[GGA-PBEsol] Zr2Ti2VN5 [I4mm], (110) surface, 8.7 Å film: density of states within about 0.2 eV of the Fermi level = 0.489 states/eV per atom
[r²SCAN] Ti2NbC2N(1 1 0) slab [I4mm], 13.0-Å-thick slab: work function = 3.54 eV
[SOGGA] gamma-molybdenum monocarbide, vanadium at the molybdenum position, 1 of 18 replaced (remark: doubtful: it includes the strain energy of another functional's geometry): substitution energy = 0.13 eV
[optB88-vdW] IrPt8(1 1 0) slab [I4/mmm], 11.7-Å-thick slab: surface energy = 2.15 J/m2
[HSE] Ag4Ga4TeSSe6 [P1] (remark: doubtful: it includes the strain energy of another functional's geometry): formation energy = -0.43 eV/atom
[HSE] LiSr2AgO4 [P4/mmm], neutral silver-on-lithium antisite defect, 32-atom simulation cell, with respect to the elemental phases (remark: doubtful: it includes the strain energy of another functional's geometry): formation energy = 3.53 eV
[HSE] PdNi3(11-20) slab [R-3m], 7.7-Å-thick slab: density of states within about 0.2 eV of the Fermi level = 0.194 states/eV per atom, spin polarisation near the Fermi level = 22.39 %, largest spin moment on one atom = 1.151 μB
[r²SCAN] Ca4BiTe2Br [I4/mmm], iodine at the tellurium position, 1 of 10 replaced (remark: doubtful): substitution energy = 0.99 eV
[SCAN+rVV10] Cr2Fe [Fmmm]: magnetic moment = 0.68 μB/atom
[r²SCAN] Nb2FeB2 [P4/mbm], neutral boron vacancy defect, 30-atom simulation cell, with respect to the elemental phases: formation energy = 2.96 eV
[HSE] Sr4Ca3Au2 [C2/m] (remark: doubtful: it includes the strain energy of another functional's geometry): formation energy = -0.35 eV/atom
[TM] VHfTaC3 [P3m1], neutral hafnium vacancy defect (site 1 of 2), calculated in a cell of 48 atoms: density of states within about 0.4 eV of the Fermi level = 0.291 states/eV per atom
[r²SCAN] FeIrO4 [I41md], neutral O vacancy (next to 1 Fe and 2 Ir), 24-atom cell: density of states within about 0.4 eV of the Fermi level = 0.393 states/eV per atom, spin polarisation near the Fermi level = 8.19 %, net spin moment of the cell = 0.242 μB, largest spin moment on one atom = 3.545 μB
[HISS] In2SnGeTe4 [P2/m], silicon at the germanium position, 1 of 4 replaced: density of states within about 0.4 eV of the Fermi level = 0.320 states/eV per atom
[HSE] Y2MnNi4P3 [P-4m2], Fe substituting for Mn, 1 in 4: density of states within about 0.4 eV of the Fermi level = 0.333 states/eV per atom, spin polarisation near the Fermi level = -4.59 %, net spin moment of the cell = 17.62 μB, largest spin moment on one atom = 4.043 μB
[HISS] Hf5S8Se2 [C2/m], sheet, 1 layer: electron affinity = 4.88 eV